Calculated properties

formula	space group	system	theory	remark	result
Bi<sub>6</sub>HfO<sub>8</sub>(PO<sub>4</sub>)<sub>2</sub>	C2	bismuth self-interstitial	HSE06	-	(2+/3+) triple donor level above the valence band 2.61 eV; (2+/3+) triple donor level below the conduction band 1.51 eV; (+/2+) double donor level above the valence band 2.81 eV; (+/2+) double donor level below the conduction band 1.31 eV; (-/+) transition level above the valence band 3.09 eV; (-/+) transition level below the conduction band 1.03 eV
Cs<sub>3</sub>AsS<sub>4</sub>	Pnma	holmium dopant on a cesium site, Wyckoff position 8d at (0.04, 0.54, 0.3)	r2SCAN+rVV10 with HSE06 band edges	further charges may be stable; 4f levels left out	(+/2+) double donor level above the valence band 1.74 eV; (+/2+) double donor level below the conduction band 1.73 eV; (0/+) donor level above the valence band 1.95 eV; (0/+) donor level below the conduction band 1.52 eV
Sr<sub>3</sub>GeO<sub>5</sub>	P4/ncc	europium dopant on a strontium site, Wyck. 4c, x/a = 0.25, y/b = 0.25, z/c = -0.01	r2SCAN with HSE06 band edges	-	(0/+) donor level above the valence band 2.59 eV; (0/+) donor level below the conduction band 2.03 eV
Ca<sub>6</sub>GaN<sub>5</sub>	P6<sub>3</sub>/mcm	oxygen dopant on a nitrogen site, Wyckoff 4d, x = 1/3, y = 2/3, z = 0	HSE06	-	(0/+) donor level above the valence band 1.60 eV; (0/+) donor level below the conduction band 0.03 eV